| crystal | case | functional | remark | initial-state C 1s binding-energy shift from the perfect crystal (one atom 3.4 Å from the defect's centre) [eV] | initial-state C 1s binding-energy shift from the perfect crystal (one atom 4.0 Å from the defect's centre) [eV] |
|---|---|---|---|---|---|
| 4H-SiC | carbon vacancy next to a boron dopant on a silicon site, polytype 4H, defect charge -1, positions: C (4-fold Si coordination, 1.88-1.90 Å) and Si (4-fold C coordination, 1.88-1.89 Å) | r²SCAN | such values missed their lab check | -0.57 | -0.62 |